Q: What does PBE give for a Hg substitutional on Al (site 1 of 2) in ordered Ga₀.₂Al₀.₈Sb in #8 (on 1 of 12 sublattice sites) (remark: doubtful: it includes the strain energy of another functional's geometry)?
A: The energy of substitution is 1.0 eV.